Calculated properties

Within HISS, the Si vacancy in β-carborundum (μ_tot(q = +1) = 1 μB, μ_tot(q = 0) = 0 μB) (remark: the same atoms are lower as another defect; may be a broken-symmetry spin state; the spin is unsure) is found to have a mass-weighted displacement ΔQ between the charge states (+1/0) of 0.81 amu^½ Å and a largest displacement of an atom between the charge states (+1/0) of 0.14 Å. A substitutional Ni dopant in diamond (carbon) (μ_tot(q = +1) = 1 μB, μ_tot(q = 0) = 2 μB) was studied in DD-r2SCAN (remark: the spin is unsure), where its mass-weighted displacement ΔQ between the charge states (+1/0) equals 0.88 amu^½ Å and its largest displacement of an atom between the charge states (+1/0) equals 0.09 Å.